DFT results

Compound & Space group & Theory & Result \\
\hline
ScHfNO2 & I2_12_12_1 & HSE06 & average volume per atom 12.1 Å³ per atom \\
VCrAs2 & Pmc2_1 & PBEsol & bulk modulus B 168 GPa \\